Computed values

HfRhNiSn (110) surface [F-43m, No. 216], film 4.5 angstroms in thickness / r2SCAN / electron work function 4.11 eV
Zr2CSi (100) surface [Pmn2_1, No. 31], film 6.4 angstroms in thickness / PBEsol / electron work function 3.26 eV
MgHfPt2Sb2 (110) surface [I-42d, No. 122], film 11.1 angstroms in thickness / PBEsol / electron work function 4.24 eV
SrMgAl4 (10-10) surface [P6/mmm, No. 191], film 4.0 angstroms in thickness / r2SCAN+SOC / electron work function 4.43 eV
BiMnSe3 [P21/m], (010) surface, 3.6 Å film / PBEsol / electron work function 4.72 eV
MnFe2Ni (100) surface [I4/mmm, No. 139], film 5.2 angstroms in thickness / HISS (remark: doubtful) / electron work function 4.09 eV
TiPt2Al, (110)-cut slab, approximately 8 Å thick / HSE12s / electron work function 4.64 eV
ordered Hf2Sn0.5Ge0.5 (101) surface [P4/mcc, No. 124], film 4.2 angstroms in thickness / HSE06 / electron work function 3.81 eV
Au2Ag (100) surface [Pnma, No. 62], film 5.8 angstroms in thickness / HSE06 (remark: doubtful: the k-mesh, or the interpolation on it, may be too coarse) / electron work function 4.56 eV
Sr2Rh3Sb4 [Fmmm], (110) surface, 10.3 Å film / r2SCAN / electron work function 3.72 eV
Hf2GaC (11-20) surface [R-3m, No. 166], film 6.5 angstroms in thickness / rev-vdW-DF2 / electron work function 3.47 eV
W4Cr5 (110) surface [I4/mmm, No. 139], film 12.6 angstroms in thickness / r2SCAN / electron work function 4.92 eV
Ti2CO (110) surface [I4_1/amd, No. 141], film 7.5 angstroms in thickness / HSE06 / electron work function 3.07 eV
CaMgYZn, (110) film, about 10 Å thick, with Li for the outermost Ca / optB88-vdW / electron work function 2.75 eV
CrRh8 (100) surface [I4/mmm, No. 139], film 8.0 angstroms in thickness / HSE06 / electron work function 4.21 eV
Sc2FePt, (110)-cut slab, approximately 11 Å thick / r2SCAN (remark: doubtful: the cells may differ in a second way, such as a distortion that only some of them made, so their differences needn't come from the stated change) / electron work function 3.63 eV
YIr2O6, (11-20) film, about 10 Å thick (on the ordered crystal's own axes), with N for the outermost O / PBEsol / electron work function 5.76 eV
LaIrIn2 [Cmcm], (010) surface, 5.1 Å film / r2SCAN+SOC / electron work function 2.93 eV
In6TeS2Se3, Cl dopant on a Se site (ClSe) (site 1 of 3) in a sheet, Cl doping level: 16.7% / r2SCAN+D3(BJ)-ATM+SOC (remark: doubtful) / electron work function 3.88 eV
Hf2ZnSi (010) surface [P2_1/m, No. 11], film 9.2 angstroms in thickness / r2SCAN / electron work function 4.02 eV
RuAl8, (100)-cut slab, ≈13-Å-thick layer, film plane {110} in the underlying cubic frame, outermost Al exchanged for Co / PBEsol / electron work function 4.71 eV
L21 NbCo2Ga (110) surface, film 4.2 angstroms in thickness / BEEF-vdW / electron work function 4.45 eV
HfZrV2S8 [C2/m], sheet, 2 layers / rVV10 / electron work function 6.03 eV
Sc2RuSn (110) surface [P4/mmm, No. 123], film 9.1 angstroms in thickness / r2SCAN+SOC / electron work function 4.00 eV